Calculated properties

According to r2SCAN+rVV10, Br2 Cu1 (C2/m, no. 12) has an electron mass (along b) of 0.71 m_e, an electron mass (along a) of 1.2 m_e and an electron mass (normal to the ab plane) of 30 m_e. At the r2SCAN+U+rVV10 level, Br14 Mn3 Na6 (P3, no. 143) shows an electron mass (along c) of 30 m_e. At the r2SCAN+rVV10 level, BaAg2Se2 (I41/amd) shows an electron mass (in the ab plane) of 0.86 m_e and an electron mass (along c) of 0.21 m_e. According to r2SCAN+rVV10, C4H12Si (Pnma, no. 62) has an electron mass (along b) of 0.54 m_e, an electron mass (along c) of 0.58 m_e and an electron mass (along a) of 0.69 m_e. According to r²SCAN, Nb10 O19 Si1 Sr1 (P6_3, no. 173) has an electron mass (in the ab plane) of 12 m_e and an electron mass (along c) of 6.5 m_e. According to r2SCAN+rVV10, C32H34 (P-1, no. 2) has an electron mass (at 22° from [111]) of 4.2 m_e, an electron mass (at 22° from [10−1]) of 8.7 m_e and an electron mass (at 14° from [1−11]) of 25 m_e. At the r²SCAN level, Ir1 Mg1 Nb1 O6 (P4_2nm, no. 102) shows an electron mass (in the ab plane) of 3.8 m_e. At the r²SCAN level, Bi2 In4 S9 (P-3c1, no. 165) shows an electron mass (in the ab plane) of 0.56 m_e and an electron mass (along c) of 1.8 m_e. At the r2SCAN+rVV10 level, Ca1 In1 P1 (P3m1, no. 156) shows an electron mass (in the ab plane) of 0.40 m_e and an electron mass (along c) of 0.41 m_e. At the r2SCAN+U level, Mn2O(PO4) (Pnma) shows an electron mass (along a) of 3.1 m_e and an electron mass (along b) of 6.3 m_e. According to r2SCAN+rVV10, Cs3 Pr2 Sm1 Te6 (C2/m, no. 12) has an electron mass (along b) of 0.42 m_e, an electron mass (along a) of 0.42 m_e and an electron mass (normal to the ab plane) of 0.64 m_e. According to r²SCAN, Au1 S2 Sc1 (R-3m, no. 166) has an electron mass (in the ab plane) of 0.71 m_e and an electron mass (along c) of 0.51 m_e. At the r2SCAN+rVV10 level, C10H10AuClN2S2 (C2/c, no. 15) shows an electron mass (at 17° from [10−1]) of 3.2 m_e, an electron mass (at 20° from the normal to the bc plane) of 4.0 m_e and an electron mass (along b) of 5.0 m_e. At the r2SCAN+rVV10 level, Br3 Cu1 Ga1 I1 (P1, no. 1) shows an electron mass (along [110]) of 0.38 m_e, an electron mass (at 18° from [10−1]) of 0.53 m_e and an electron mass (at 3° from [01−1]) of 0.57 m_e. According to r²SCAN, O7 Re1 Sm3 (Amm2, no. 38) has an electron mass (along c) of 2.1 m_e. According to r2SCAN+rVV10, SrIn2Cl4 (C2/m) has an electron mass (at 12° from c) of 0.47 m_e, an electron mass (along b) of 0.57 m_e and an electron mass (at 12° from the normal to the bc plane) of 1.2 m_e. According to r²SCAN, Cu2HfTe2Se (C2/m) has an electron mass (along b) of 0.26 m_e, an electron mass (at 8° from [101]) of 1.3 m_e and an electron mass (at 21° from c) of 3.4 m_e. According to r²SCAN, Cu1 Ge1 Sc1 Se3 (Cmcm, no. 63) has an electron mass (along b) of 0.27 m_e, an electron mass (along a) of 0.44 m_e and an electron mass (along c) of 0.95 m_e. According to r2SCAN+rVV10, CH3O4PZn (R-3, no. 148) has an electron mass (in the ab plane) of 1.0 m_e and an electron mass (along c) of 1.2 m_e. According to r2SCAN+rVV10, Cd1 Mn1 Se2 (P3m1, no. 156) has an electron mass (in the ab plane) of 0.19 m_e and an electron mass (along c) of 0.23 m_e. According to r2SCAN+rVV10, Hg1 K1 Se3 Y1 (Cmcm, no. 63) has an electron mass (along a) of 0.22 m_e, an electron mass (along c) of 0.24 m_e and an electron mass (along b) of 0.36 m_e. According to r2SCAN+rVV10, K3 S8 Sc3 U1 (R-3m, no. 166) has an electron mass (in the ab plane) of 5.8 m_e. According to r2SCAN+rVV10, Ca5 Si2 Te2 (Cmce, no. 64) has an electron mass (along c) of 0.68 m_e, an electron mass (along b) of 0.80 m_e and an electron mass (along a) of 2.2 m_e. At the r²SCAN level, O6 Pt1 Sr1 Te1 (P312, no. 149) shows an electron mass (in the ab plane) of 2.2 m_e and an electron mass (along c) of 8.8 m_e.